First-principles data

transition-state theory on optB88-vdW//r²SCAN+rVV10 (no better than guessing on published processes) predicts that the initial uptake of dichlorobis(cyclopentadienyl)hafnium with no inhibitor on bare C54-TiSi2(001) versus amorphous SiO2 with 4.1 OH per nm² (precursor at 10 Pa) (remark: r2SCAN+rVV10 missed its lab check on sticking probabilities; first steps on ideal surfaces, not a film's selectivity; one patch of a glass that a learned potential made; the limits are for a further step that takes 1 s or no time; the reference surface relaxed to a lower form; the slab has a lower form; this approach missed its lab check on selectivity; uptake on SiO2 may be too low; uptake on TiSi2(001) may be too high) has a lower end of the estimated range of log10 of the TiSi2(001) versus SiO2 uptake-rate ratio at 150 °C of 0.0 and an upper limit of log10 of the uptake rate on TiSi2(001) over that on SiO2 at 150 °C of 1.1.
RPBE//rev-vdW-DF2 gives CN/RuSi(110), CsCl-type, Ru/Si-terminated surface (slab cell with a surface area of 0.97 nm²) (remark: not checked against measurements; lies above a mixture of thinner and denser layers in rev-vdW-DF2) an integral formation energy per adsorbate at 5.1 nm⁻² coverage, vs. CH4(g), NH3(g) and H2(g) of 3.30 eV.